rhombohedral NiRhF6 in R-3
functional: HSE06 fit to orders, Monte Carlo
Curie temperature TC from exchange parameters fitted to HSE06 energies of magnetic configurations: 47 K

spinel ZnCr2Se4, couplings: orders-hse06, transition: Curie, tesla: 5, scale: 1.44
functional: HSE06 fit to orders, Monte Carlo
remark: with the couplings times 1.44
Curie temperature TC from exchange parameters fitted to HSE06 energies of magnetic configurations: 132 K

triclinic Cr6O11 in P-1, transition: Curie
functional: HSE06 fit to orders, Monte Carlo
Curie temperature TC from exchange parameters fitted to HSE06 energies of magnetic configurations: 199 K

orthorhombic Co2Mn3O8 in Pmn2_1, transition: Curie
functional: HSE06 fit to orders, Monte Carlo
Curie temperature TC from exchange parameters fitted to HSE06 energies of magnetic configurations: 134 K

rhombohedral NiF3 in R-3
functional: HSE06 fit to orders, Monte Carlo
Curie temperature TC from exchange parameters fitted to HSE06 energies of magnetic configurations: 40 K

Cu11Mn13O32 in R3, transition: Curie
functional: HSE06 fit to orders, Monte Carlo
Curie temperature TC from exchange parameters fitted to HSE06 energies of magnetic configurations: 100 K

spinel MnFe2O4 in Fd-3m, transition: Curie
functional: HSE06 fit to orders, Monte Carlo
Curie temperature TC from exchange parameters fitted to HSE06 energies of magnetic configurations: 543 K
experimental value: Curie temperature 573 K (spinel, about 20% inverse)